First-principles data

reaction Ru(CH3)Cp(CO)2* → Ru(CH3)(CO)2* + (Cp)* on Ru(0001) precovered with 10.1 O per nm², 1.59 nm² cell by r2SCAN+rVV10//rev-vdW-DF2 (remark: the same calculation in rev-vdW-DF2 missed its lab check on clean surfaces' barriers; DFT didn't follow the whole path; the clean surface's value is doubtful; it binds differently on the clean surface) -> change in transition-state energy from the clean surface, with both energies relative to the gas 3.17 eV
elementary step CH3OH* → CH2OH* + H* on (CH3)3CN-covered Mo(110) with 2.9 preadsorbed (CH3)3CN per nm², 1.75 nm² cell by optB88-vdW//rev-vdW-DF2 (remark: the same calculation in rev-vdW-DF2 missed its lab check on clean surfaces' barriers; the clean surface's cell may differ in width) -> change in transition-state energy from the clean surface, with both energies relative to the gas 0.45 eV